DFT results

crystal, symmetry, system, theory, remark, surface energy [J/m2]
(013)-oriented Zr2S3 surface, "Fddd, no. 70", -, r2SCAN, -, 0.58
(011)-oriented LiCdGe surface, "P2_1/c, no. 14", -, r2SCAN, -, 0.53
(311)-oriented Ti2CuGa surface, "P4/mmm, no. 123", -, PBEsol, -, 2.05
calcium hafnate (CaHfO3), "I4/mcm, no. 140", (211) face, r2SCAN, perhaps lowered by a distortion, 1.38
(102)-oriented SrZnBi2 surface, "I4/mmm, no. 139", -, r2SCAN+rVV10, -, 0.60
(-111)-oriented Ca7CuZn24O32 surface, "P1, no. 1", -, r2SCAN, -, 0.86
(211)-oriented MgHfCo4 surface, "F-43m, no. 216", -, r2SCAN, -, 2.27
(01-2)-oriented Zn8Ge4Si4SbP15 surface, "P1, no. 1", -, r2SCAN, -, 0.88
(013)-oriented Mo3Mn3B4 surface, "Amm2, no. 38", -, r2SCAN, -, 2.98
(100)-oriented K2Sn2S3 surface, "I2_13, no. 199", -, r2SCAN+rVV10, -, 0.32
(10-17)-oriented KScO2 surface, "R-3m, no. 166", -, r2SCAN+rVV10, -, 0.92
(110)-oriented cubic cadmium telluride surface, -, -, r2SCAN+rVV10, -, 0.37